First-principles data

transition-state theory on optB88-vdW//r²SCAN+rVV10 gives bis(ethylcyclopentadienyl)ruthenium adsorbed on a full inhibitor layer of thiophene (bound by thiophene → C4H3S* + ½ H2; 3.9 per nm²) on bare TiN(100) surface (10 Pa gas pressure, 1.78 nm² cell) (remark: not checked against measurements; with estimated vibrations) a lg θ_eq for molecular adsorption at 250 °C, with no reactions considered of -4.5.
HSE06 gives a silver-for-germanium substitution (AgGe) in ordered Ge0.25Si0.75 [P-4m2, No. 115] (alloy with an ordered atomic arrangement) (remark: this method missed its lab check) a highest stable charge state of 1 e and a lowest stable net charge of -1 e.
B3LYP-D4/C-PCM gives the fourth transition state in the aqueous cleavage of the Si-N bond of Si(NH2)3-NHSi(OH)3 (a cluster model of silicon nitride) by water (helped by H3PO4) (3 further explicit waters, etchant at 1 mol/L, associative path; at this point: Si-O forms) a Si–N distance to the leaving group of 1.710 Å, an imaginary frequency magnitude of 87 cm^-1, a Si-O distance (forming bond) of 3.030 Å and a bond angle between the attacking and departing groups of 169 degrees.
CCSD(T)//ωB97X-D3(BJ) gives gaseous BH2Et (name: ethylborane) an IP_vert of 11.47 eV and an ionization energy (adiabatic) of 10.21 eV.
HSE06-D3(BJ)//r²SCAN+rVV10 predicts that the reaction Mo(CO)6 → Mo(CO)5* + CO on (3 NH2 + 1 NH3) per 4 top Al atoms on AlN(0001) (1.00 nm² surface unit cell) (remark: not checked against measurements; the polar slab has an unscreened field) has a reaction energy from the separated reactants to the adsorbed products of -0.01 eV, a reaction energy from the separated reactants to the separated products of 0.19 eV and an energy of desorption of the volatile product of 0.21 eV.
r²SCAN+rVV10 gives the reaction SiH3CH3(g) → SiH2CH3* + H* (dissociative adsorption) at the two atoms of one dimer (bare Si and bare Si) on clean Si(001)-2×1 at an in-plane strain of +1.5% (surface cell area 2.44 nm²) a ZPE shift of the forward reaction barrier, from the adsorbed state of -0.02 eV, a ΔE_ZPE of the TS with respect to the separated reactants of 0.01 eV, a zero-point vibrational contribution to ΔE_ads in the pre-reaction state of 0.03 eV and a change in the product's energy relative to the separated reactants on including ZPE of 0.05 eV.
CCSD(T)//PBE0-D3(BJ) predicts that the gas-phase reaction Ni(CO)3(PMe3) → Ni(CO)3 + PMe3 (remark: the program warned about an electronic state) has a bond dissociation enthalpy, ΔH_298 of 151.6 kJ mol⁻¹.
HSE06-D3(BJ) on r²SCAN+rVV10 geometries predicts that a parallel bilayer of SnS2 on HfS2 in AbC CaB stacking (site letters run upward, cations lowercase and anions uppercase, layers constrained to equal in-plane lattice constants) (remark: not checked against measurements; sensitive to the layer spacing, which this method didn't relax) has a ΔE relative to AbC AbC stacking of 111.18 meV per unit cell.